Calculated properties

SiC in F-43m, under a constant hydrostatic pressure of 4 GPa, in tension along [100], other stresses relaxed, stress and strain counted from the hydrostatic state | r²SCAN | strain enthalpy at 15% tensile strain 266.2 meV atom⁻¹ | strain enthalpy at 17.5% tensile strain 361.7 meV atom⁻¹ | strain enthalpy at 20% tensile strain 470.3 meV atom⁻¹ | strain enthalpy at 22.5% tensile strain 591.1 meV atom⁻¹ | strain enthalpy at 25% tensile strain 722.9 meV atom⁻¹ | strain enthalpy at 27.5% tensile strain 864.5 meV atom⁻¹
Al3Sc in Pm-3m, L12 structure, under a constant hydrostatic pressure of 4 GPa, in tension along [111], other stresses relaxed, stress and strain counted from the hydrostatic state | r²SCAN (remark: past the first instability in r2SCAN) | strain enthalpy at 32.5% tensile strain 525.7 meV atom⁻¹